Computed values

trigonal O8 Sr1 Zn7 (P3m1)
functional: r2SCAN+rVV10
calculated lowest direct band-gap energy E_dir: 1.364 eV

monoclinic Nb1 O5 Ta1 (Pm), 5 GPa
functional: PET-OMAD-S (machine-learned potential)
cell volume per atom: 13.4 Å³ per atom

alpha-cristobalite GeO2 (P41212)
functional: r2SCAN meta-GGA
reciprocal of the direction-averaged inverse hole effective mass: 2.640 m_0

Cd1 O6 Sn5, freestanding sheet, -0.8% in-plane biaxial strain
functional: r2SCAN meta-GGA
average distance from each atom to its closest neighbor: 2.162 Å
thickness t measured between outermost atomic centres: 2.397 Å
d_min(Cd–first shell): 2.173 Å
longest Cd–neighbour distance in the first coordination sphere: 2.219 Å

trigonal ordered Ta0.5Nb0.5Co2 (P-3m1), ordering with P-3m1 symmetry, 62% of pairs unlike
functional: HSE06 hybrid DFT
remark: doubtful: it includes the strain energy of another functional's geometry
formation energy from the elements: -0.07 eV/atom

monoclinic Nb1 O8 Ru3 (C2/m)
functional: AM05
cell volume per atom: 10.8 Å³ per atom

monoclinic Bi1 In6 Ni2 Pd1 (Pm)
functional: DFT (PBEsol)
cell volume per atom: 21.5 Å³ per atom

rhombohedral Mg1 Pb2 S5 Sn2 (R3m)
functional: PET-OMat-S (machine-learned potential)
formation energy from the elements: -0.64 eV/atom

trigonal Fe2 P2 Ta1 (P-3m1)
functional: r2SCAN meta-GGA
cell volume per atom: 13.1 Å³ per atom

cubic Re4 Ta1 Ti1 (F-43m)
functional: r2SCAN meta-GGA
formation energy from the elements: -0.18 eV/atom

orthorhombic Ga1 Hf3 Mn1 Sb2 Zr2 (Amm2), FM state
functional: MS1
N(E) within ~0.4 eV of E_F: 0.566 states/eV per atom
spin polarisation of the electronic states near the Fermi level: 8.02 %
largest on-site spin moment: 4.026 Bohr magnetons

C10H24N2NiO6 (C2), at 2 GPa
functional: rVV10
remark: without LO-TO splitting
highest-frequency Γ mode without LO–TO splitting: 3412 cm-1

IrIn2 (Fm-3m), on the lattice of IrPb2
functional: MACE-MPA-0 (machine-learned potential)
bulk elastic modulus: 38 GPa

tetragonal Se2 Sn1 Te2 Zn3 (P4/mmm)
functional: AM05
remark: doubtful: it includes the strain energy of another functional's geometry
formation energy from the elements: -0.17 eV/atom

rhombohedral Bi1 Cr1 Te2 (R-3m), 4.5 GPa
functional: HSE06 hybrid DFT
net spin moment: 0.00 μB per atom

rhombohedral Nb1 O4 Zr1 (R-3m)
functional: optB86b-vdW
formation energy from the elements: -3.10 eV/atom